Computed values

Compound	Space group	Case	Theory	Shear sound speed (polycrystalline) [km/s]	Debye temperature from elastic wave velocities [K]	experiment
AlAs2B	R3m, No. 160	+0.8% (0001) biaxial strain	PBEsol	3.718	464.0	-
HfBe	Cmmm	-	PBEsol	2.638	355.9	-
AlAsIn2P2	P3m1, No. 156	-	PBEsol	2.774	317.2	-
rutile germanium oxide	-	-0.5% (001) biaxial strain	PBEsol	4.652	731.5	unstrained GeO2 (rutile, P42/mnm): transverse speed of sound 4.9 km/s (298 K); unstrained GeO2 (tetragonal, P42/mnm): Debye temperature 870 K